Computed values

formula  case  functional  remark  initial-state Ga 1s core-level binding energy shift relative to the Ga average in the defect-free film [eV]  Ga 1s BE shift (initial state only, same atom, defective minus pristine) [eV]
amorphous InGaZnO4  Ga atom (bonded to 4 O; 2.78 Å from the defect) at interstitial H (charge -1; as H on metal; nearest metals In at 1.9 Å, In at 1.9 Å, Ga at 2.8 Å, Ga at 2.8 Å and Zn at 3.2 Å)  DFT-r2SCAN  not checked against measurements; a learned potential made the glass; usually not the lowest form at this charge; includes a lasting rearrangement of the glass; without the cell's charged background, about 0.2 eV higher per unit of positive charge; with the core hole its sign may differ  0.26  -0.07